Simulation summary

tetragonal AlBAs2 in P-4m2 was studied in PBEsol, where its C13 equals 62.70 GPa, its C33 equals 188.3 GPa, its C44 equals 72.92 GPa, its Poisson's ratio from the Hill-averaged bulk and shear moduli equals 0.234, its Vickers hardness (empirical model) equals 9.354 GPa and its longitudinal wave speed c_L in a polycrystal equals 6.429 km s⁻¹. Within PBEsol, CuAl3 in I4/mmm is found to have a C13 of 57.31 GPa, a C33 of 186.3 GPa, a C44 of 26.75 GPa, a Poisson's ratio from the Hill-averaged bulk and shear moduli of 0.337, a longitudinal wave speed c_L in a polycrystal of 6.071 km s⁻¹ and a transverse sound velocity v_t of the polycrystalline aggregate of 3.011 km s⁻¹. tetragonal WIr2Ti in P4/mmm was studied in r²SCAN, where its C13 equals 205.9 GPa, its C33 equals 468.9 GPa, its C44 equals 122.6 GPa, its unscreened plasma energy averaged over polarisation directions equals 6.540 eV, its basal-plane Drude plasma energy ħω_p equals 6.694 eV and its Drude plasma energy ħω_p along the c axis equals 6.221 eV. tetragonal Cd3HgS4 in P-4m2 was studied in PBEsol, where its C13 equals 55.16 GPa, its C33 equals 72.99 GPa, its C44 equals 25.58 GPa, its Poisson's ratio from the Hill-averaged bulk and shear moduli equals 0.373, its longitudinal wave speed c_L in a polycrystal equals 3.901 km s⁻¹ and its transverse sound velocity v_t of the polycrystalline aggregate equals 1.758 km s⁻¹.